Calculated properties

1. rhombohedral CaC₆: r2SCAN meta-GGA percent a-axis strain at 1% volumetric strain 0.11, % change in c per 1% change in cell volume 0.78
2. MgTaN₂ [I4₁/amd, No. 141]: r2SCAN meta-GGA percent a-axis strain at 1% volumetric strain 0.29, % change in c per 1% change in cell volume 0.43